We ran hybrid DFT (HSE06) on the Hf-Si pair (Hf_Al–Si_Al) in theta-Al₂O₃ (charge +1, spin 1/2, on the Al site with 4 O at a mean 1.77 Å and the Al site with 6 O at a mean 1.93 Å, about Cs symmetry, nucleus: Si with 4 O at 1.63 to 1.66 Å, part of the defect, 3.23 Å from the atom with the most spin) (remark: this charge is never the stable one; the isotropic part lacks core polarization) and found that its smallest-magnitude principal value of the ²⁹Si hyperfine tensor is -5.55 MHz, its intermediate-magnitude principal value of the ²⁹Si hyperfine tensor is -5.65 MHz and its silicon-29 hyperfine interaction along the principal axis of strongest coupling is -6.53 MHz.
When an O atom (bonded to 2 In and 2 Ga; 3.12 Å from the defect) at an O vacancy holding two H (charge +2; as one H on metal and a hydroxyl; the missing O was bonded to 2 In and 1 Ga; nearest metals Ga at 1.9 Å, In at 2.7 Å, Ga at 3.0 Å, Ga at 3.2 Å and In at 3.4 Å) in amorphous indium gallium oxide with an atomic In:Ga ratio of 1:2 is calculated with LAK on r2SCAN geometries (remark: such values missed their lab check; a learned potential made the glass), the oxygen-17 quadrupolar coupling C_Q is 2.96 MHz.
When an individual Mo adatom on Pt(111) in the presence of 0.25 ML of coadsorbed I is calculated with DFT (PBEsol) (remark: not checked against measurements; it may sink or react before it hops; functionals disagree on its spin; the added element's arrangement is assumed), the hopping diffusion barrier E_hop along the lowest-barrier direction is 0.588 eV.
When the etch step (*O)2Si(OH)2 + HF(g) + NH3(g) → (*O)2SiF(OH) + H2O(g) + NH3(g) (HF replacing OH, with NH3 as the proton's relay) on amorphous SiO₂ surface with 4.1 OH nm⁻² (initial first coordination shell of one Si: four O neighbors at 1.60, 1.63, 1.64, 1.64 Å, in-plane cell area 1.45 nm²) is calculated with RPBE//r2SCAN+rVV10 (remark: r2SCAN+rVV10 missed its lab check on barriers; one patch of a glass that a learned potential made; one site of one small amorphous model; the surface is metastable, as it has a lower form), the barrier height measured from the adsorbed state is 1.19 eV, the transition-state energy vs. reactants at infinite separation is -0.01 eV, the reverse barrier height referenced to the adsorbed products is 0.17 eV and the overall activation energy with desorption included, taken as the largest climb from any state to a later one is 1.19 eV.
When an O atom (bonded to 3 Ga; 3.96 Å from the defect) at an O vacancy holding one H (charge +1; as H on metal; the missing O was bonded to 3 Ga; nearest metals Ga at 1.7 Å, Ga at 1.9 Å, Ga at 2.8 Å, Ga at 2.9 Å and Ga at 3.2 Å) in Ga₂O₃ (amorphous) is calculated with HSE06 on r2SCAN geometries (remark: such values missed their lab check; a learned potential made the glass), the oxygen-17 quadrupolar coupling C_Q is 7.59 MHz.
When Os on Ti's site in rutile TiO2 in P42/mnm (charge -1, spin 1/2, about C2h symmetry, nucleus: O with 3 Ti at 1.92 to 2.03 Å, 4.09 Å from the atom with the most spin, mean of 4 alike) is calculated with r2SCAN on HSE06 geometries (remark: in a test radical the isotropic part was over 25% off the all-electron value), the ¹⁷O hyperfine coupling (A_xx + A_yy + A_zz)/3 is -0.42 MHz and the anisotropic part b of the ¹⁷O hyperfine interaction (A∥ = a_iso + 2b) is -0.28 MHz.
When the reaction SiH3N(CH3)2* → SiH2N(CH3)2* + H* on Si-terminated PtSi(011) (axes b < a < c) precovered with 3.8 CH3 per nm² (surface cell area 1.58 nm²) is calculated with harmonic transition-state theory on RPBE//rev-vdW-DF2 (remark: any barrier to entering the layer is left out; may be too fast, as any rise to the separated fragments isn't counted), the log10 of the probability of reaction per impinging gas molecule at 300 °C, provided the layer does not block it is -13.8.
We ran PBEsol on HSE06 geometries on the Ti-H pair (Ti_Hf–Hᵢ) in HfZrO₄ in Pc, #7 (polar orthorhombic phase, Hf and Zr in alternate (001) planes, charge -3, spin 1, about C1 symmetry, nucleus: H with 1 Hf at 1.97 Å, 1 Zr at 1.97 Å and 2 O at 2.15 to 2.17 Å, part of the defect, 2.64 Å from the atom with the most spin) and found that its isotropic component of the ¹H hyperfine tensor is -1.57 MHz, its electron–nuclear dipolar coupling A_dip of ¹H (A∥ = A_iso + 2A_dip) is 3.66 MHz and its net unpaired spin inside the atomic Voronoi polyhedron is 0.022 electrons.
When the reaction Ca(OCH3)* + F* + CH3OH(g) → Ca(OCH3)2* + HF(g) at a top Ca atom (originally bonded to 7 F) on CaF₂(111) (1.52 nm² surface cell) is calculated with RPBE//r2SCAN+rVV10 (remark: not checked against measurements), the reaction energy of the ligand's uptake is 0.93 eV.
When the Cu-Si pair (Cu_Zn–Si_Zn) in ZnO (charge +2, spin 1/2, about C1 symmetry, nucleus: Si with 4 O at 1.64 to 1.67 Å, part of the defect, 3.54 Å from the atom with the most spin) is calculated with PBEsol on HSE06 geometries (remark: the isotropic part lacks core polarization), the A_iso(²⁹Si) is 0.65 MHz and the silicon-29 dipolar hyperfine coupling constant (A∥ − A_iso)/2 is -0.25 MHz.
We ran DFT (r2SCAN) on polar orthorhombic (Pca21) Hf0.5Zr0.5O2 ((101) film at -3% biaxial strain, one quasi-random Hf16Zr16O64 cell, uniform polarization reversal with the polar and spacer layers swapping roles) (remark: the same calculation in r2SCAN+rVV10 missed its lab check; probably an upper bound; real films switch at far lower fields) and found that its intrinsic coercive field from the maximum slope of the switching path, forward is 18.1 MV/cm and its intrinsic coercive field from the maximum slope of the switching path, backward is 9.9 MV/cm.
When an O atom (neighbours Zn at 1.98 Å (which has 4 O), Zn at 2.01 Å (4 O), Zn at 2.02 Å (4 O), Zn at 2.14 Å (4 O), Zn at 2.24 Å (4 O); 2.37 Å from the defect) at an O vacancy (charge +2; the missing O was bonded to 4 Zn; nearest metals Zn at 1.7 Å, Zn at 2.4 Å, Zn at 2.7 Å, Zn at 2.9 Å and In at 3.1 Å) in amorphous indium zinc oxide with an atomic In:Zn ratio of 1:5 (broadening of 1 eV, energy axis shifted so the ZnO peak matches experiment) is calculated with LAK with a full core hole on r2SCAN geometries (remark: such values missed their lab check; a learned potential made the glass; includes a lasting rearrangement of the glass), the photon energy at which the O K-edge absorption cross section first reaches 0.25 Mb is 532.11 eV, the center of gravity of the O K-edge absorption from 528 to 548 eV is 538.35 eV, the position of the 1st of 2 absorption peaks at the O K edge is 534.0 eV and the O K-edge XAS peak position (peak 2 of 2) is 545.2 eV.
When the aqueous oxidation of the Si-Si bond of SiH(OH)-SiH2 in the ring SiH(OH)(SiH2)5 (a cluster model of amorphous silicon) by H2O2 (3 further explicit waters, etchant at 1 mol/L, multistep oxidation) is calculated with ωB97M-V/SMD//B3LYP-D4 (remark: this method missed its lab check), the relative Gibbs energy of the pre-reactive complex (25 °C, separated reactants as zero) is 19.4 kJ/mol, the free energy of activation from the separated reactants to the first transition state at 25 °C (Si–O bond formation with 3 hydrogen transfers) is 89.4 kJ/mol, the ΔG of the adduct intermediate with respect to the separate reactants at 25 °C is 71.9 kJ/mol, the relative Gibbs energy of TS2 at 25 °C (forming Si–O, breaking Si–Si and O–O, 2 H transfers, separated reactants = 0) is 87.7 kJ/mol and the Gibbs free energy change from the separated reactants to the product complex at 25 °C is -499.2 kJ/mol.
We ran RPBE on the Σ3 [11̄0](112) symmetric tilt grain boundary in NiAl of CsCl type, doped with O on an interstitial site (one segregated atom for every 0.80 nm² of boundary) (remark: not checked against measurements) and found that its Δ(2γ_int) per solute atom in the Rice-Wang model, solute in the as-cleaved position (negative = embrittling) is -1.81 eV.
When Cd-substituted SiGe (F-43m, 3.12% Cd occupancy on the Ge site, 7.3×10²⁰ cm⁻³) (atomically ordered alloy, neutral dopants on a regular lattice, r2SCAN cell of the dopant-free crystal) is calculated with DFT (r2SCAN) (remark: the same calculation in HSE06 missed its lab check), the spin-orbit-induced change in the Drude effective mass of the dopant-free host with the same number of holes in rigid bands is 5 %.
We ran DFT (r2SCAN) on cleavage on the (110) plane of Au in Fm3̄m, #225 (cut across the 1.46 Å interlayer gap) and found that its decohesion stress at 0.15 Å opening without atomic relaxation is 7.61 GPa, its decohesion stress at 0.3 Å opening without atomic relaxation is 11.5 GPa, its decohesion stress at 0.45 Å opening without atomic relaxation is 13.2 GPa, its decohesion stress at 0.6 Å opening without atomic relaxation is 13.8 GPa, its decohesion stress at 0.8 Å opening without atomic relaxation is 13.3 GPa and its decohesion stress at 1.05 Å opening without atomic relaxation is 11.7 GPa.
We ran r2SCAN ΔSCF on an O atom (bonded to 1 Ti at 1.98 Å and 2 Hf at 2.02 to 2.06 Å; 4.1 Å from the defect's centre; 2.0 Å into the amorphous HfO2 from the electrode's outer plane) at O on C's site (2.0 Å into the electrode from the electrode's outer plane) in a stack of Ti₃AlC(001)–amorphous HfO₂–Ti₃AlC(001) junction (remark: atoms' shifts narrowly missed their lab check; one small model of the interface; the stack's own moments are left out; the shift's zero is unsure by a few tenths of an eV) and found that its O 1s core-level shift (CLS) referenced to the average binding energy 3 to 5.5 Å from the metal in amorphous HfO₂ with the defect absent is -0.48 eV.
When NH₂ on an AlN(101̄0) slab terminated by one OH per top Al atom and one H per top N atom (adsorbed as the whole molecule, 1.08 per square nanometre) is calculated with ωB97M-V//r2SCAN+rVV10 (remark: not checked against measurements; the surface is metastable, as it has a lower form), the E_ad (negative values indicate attraction to the surface) is -0.39 eV.
We ran DFT (PBEsol) on polar orthorhombic (Pca21) ZrO2 with Y on 3.12% of the cation sites, Gd on 3.12% of the cation sites and compensating vacancies on 1.56% of the O sites (stress-free, one quasi-random Zr30YGdO63 cell, uniform polarization reversal with the polar and spacer layers swapping roles) (remark: not checked against measurements) and found that its polarization reversal barrier is 32.3 meV per formula unit, its relative energy of the reversed state (initial state = 0, dopants not redistributed) is 16.3 meV per formula unit and its spontaneous polarization P_s (half the switched charge along c) is 48.0 μC cm⁻².
We ran binary-encounter-Bethe (BEB) theory on Hartree-Fock orbitals with an ωB97M-V threshold on gaseous SiF(NMe2)3 (name: tris(dimethylamino)fluorosilane) (remark: this method missed its lab check) and found that its maximum total EI cross section is 26.7 Å².
We ran harmonic transition-state theory on rev-vdW-DF2 on the elementary step AlCl₃* → AlCl₂* + Cl* on Al₃Sc(111) (Al/Sc termination, I precoverage 5.2 nm⁻²) (surface cell area 1.16 nm²) (remark: this method missed its lab check on clean surfaces' barriers; the saddle has no imaginary mode on a rigid slab; the layer rearranges into a higher form than its reference, and a lower one may exist; may be too fast, as any rise to the separated fragments isn't counted) and found that its log10 of the forward rate constant in s⁻¹ at 200 °C is 8.9, its log10 of the forward rate constant in s⁻¹ at 300 °C is 9.5 and its log10 of the forward rate constant in s⁻¹ at 400 °C is 10.0.
When Mg on Si's site in 4H-SiC in P63mc (4H polytype, charge 0, C3v symmetry) is calculated with PBEsol at r2SCAN's lattice, the mean Mg–C distance over 4 neighbors of the defect Mg atom in a 96-site cell with one k-point is 2.099 angstrom.
We ran r2SCAN ΔSCF on r2SCAN+rVV10 geometries on an N atom (in C4H12NSi; bonded to H, C and Si, and to Ti of the surface) of the adsorbed product of the step SiH2(NHtBu)2 → SiH2(NHtBu)* + NHtBu* on bare TiN(100) (coverage 0.86 per nm²) (remark: its lab check passed, but had no case like this; the program warned about the relaxation's electronic state; the product may have lower forms; the hole is probably overscreened in this small cell) and found that its N 1s core-level binding energy relative to E_F (calibrated against one experimental peak) is 399.82 eV, its nitrogen 1s core-electron binding energy shift (ΔCEBE) from the same level in the substrate is 2.60 eV and its final-state (screening) contribution to the N 1s binding energy shift from the substrate line is 1.44 eV.
We ran transition-state theory on r2SCAN+rVV10 on the reaction Si-O + H2 → Si-H + H-O of one molecule with one Si-O bond in amorphous SiOₓ with x = 1.75 (modelled as Si40O70) (at one 1.61 Å bond picked as typical, with the attacked Si bonded to 4 O, and the leaving O to 2 Si at an angle of 123° to the bond) (remark: not checked against measurements; the glass is a bond-switching model; the highest of 2 saddles; no tunnelling or back reaction) and found that its log₁₀ A (pre-exponential factor A in s⁻¹, with zero-point correction, 900 °C) is 9.4.
We ran DD-PBE0 on HSE06 geometries on the Sc-vacancy pair (Sc_Zr–V_O) in monoclinic ZrO₂ in P2₁/c, #14 (charge +2, spin 1/2, on the O site with 3 Zr at a mean 2.09 Å, about C1 symmetry, nucleus: Zr with 7 O at 2.03 to 2.27 Å, 2.22 Å from the atom with the most spin) and found that its net unpaired spin inside the atomic Voronoi polyhedron is -0.009 electrons.
We ran LAK on r2SCAN geometries on cubic SrTiO₃ (Pm-3m) doped with Ta on 3.7% of the Ti sites (6.2×10²⁰ cm⁻³) (non-SOC calculation, ordered array of neutral impurities, host at its undoped r2SCAN lattice constants) (remark: not checked against measurements; forms that distort the whole host were lower) and found that its electron–dopant scattering potential (rms matrix element × cell volume) for states 0.54 Å⁻¹ apart and 0.04 eV from the band edge is 7 eV Å³.
When Sn_Mo with adjacent adsorbed H in monolayer 2H-MoS₂ without substrate is calculated with r2SCAN+rVV10 (remark: a lower bound, as the guest's own compounds aren't counted; not checked against measurements), the Mo-rich neutral formation energy with α-Sn and H₂ gas as the Sn and H sources is 5.26 eV and the S-rich neutral formation energy with α-Sn and H₂ gas as the Sn and H sources is 2.49 eV.
We ran ωB97X-D3(BJ) on the gas-phase protolysis Pt(CH3)3Cp + CH3OH → Pt(CH3O)(CH3)3 + CpH and found that its r(H–C) for the bond formed in the second product is 1.11 angstrom and its BO_Mayer(H–C) of the new bond in product 2 is 0.92.
We ran hybrid DFT (HSE06) on the Mn-Li pair (Mn_Ga–Liᵢ) in GaN (ground-state configuration in each charge state) (remark: the pair may not be bound; not checked against measurements) and found that its Fermi level above E_V at which the stable charge state changes between +2 and +1, for a hydrostatic volume change of -1.5% is 0.508 eV, its Fermi level above E_V at which the stable charge state changes between +2 and +1, for a hydrostatic volume change of +1.5% is 0.479 eV, its (+2/+1) charge transition level above the VBM at -2% biaxial strain in the (001) plane is 0.392 eV, its (+2/+1) charge transition level above the VBM at +2% biaxial strain in the (001) plane is 0.399 eV, its thermodynamic transition level (+2/+1) relative to the valence band maximum, uniaxial stress along [100] giving -1% strain, energetically preferred orientation is 0.435 eV and its thermodynamic transition level (+2/+1) relative to the valence band maximum, uniaxial stress along [100] giving +1% strain, energetically preferred orientation is 0.452 eV.
We ran CCSD(T)//ωB97X-D3(BJ) on the gas-phase dissociative ionization e⁻ + SnMe2(iPr) → SnMe(iPr) + CH3⁺ + 2 e⁻ (remark: not checked against measurements) and found that its E_th (thermochemical, 0 K) is 11.51 eV.
When the Nb-Sn pair (Nb_Hf–Sn_Hf) in monoclinic HfO₂ (charge 0, spin 1/2, about C1 symmetry, nucleus: Hf with 7 O at 2.05 to 2.26 Å, 4.04 Å from the atom with the most spin) is calculated with PBEsol on HSE06 geometries (remark: hardly checked against measurements for such a metal; the isotropic part lacks core polarization), the isotropic component of the ¹⁷⁷Hf hyperfine tensor is 6.39 MHz and the dipolar ¹⁷⁷Hf hyperfine coupling constant T (A∥ = a_iso + 2T) is 0.65 MHz.
When In on Si's site next to S on Si's site in diamond cubic Si in Fd-3m (net spin 0 μB at charge +1 and 1 μB at charge 0) is calculated with hybrid DFT (HSE06), the (1+/0) defect level above the top of the valence band is 0.95 eV and the donor ionization energy (1+/0) is 0.18 eV.